First-principles data

When a surface Co atom (bonded to 9 Co, and to 2 F of the adsorbate; 0.1 Å above the adsorbate-free surface's top heavy atom) beside reacted F2 (split into 2 × F (on Co)) on adsorbate-free Co(0001) (1.19 nm⁻² coverage) is calculated with PBEsol ΔSCF on r²SCAN+rVV10 geometries (remark: its lab check passed, but had no case like this; other products may be lower; about the mean of a spin-split line), the core-level Co 2p3/2 binding-energy shift (relative to the substrate's own line) is -0.21 eV.